With PET-MAD-S 1.6 (machine-learned potential), we obtain for NbP in P63/mmc a heat of formation of -1.05 eV/atom.